{"formula": "Cu", "sg": "Fm-3m", "case": "substitutional Ru-P pair (both on Cu sites), 108-site supercell, 3.63 Å apart, on lattice sites 3.57 Å apart, sharing 4 host neighbours", "xc": "r²SCAN", "change in the relaxation volume on pairing [Å³]": 0.1, "largest displacement of a host atom [Å]": 0.04, "Bader charge of Ru [e]": -0.26, "shortest Ru-Cu distance [Å]": 2.54, "displacement of Ru off the lattice site [Å]": 0.04, "Bader charge of P [e]": -0.54}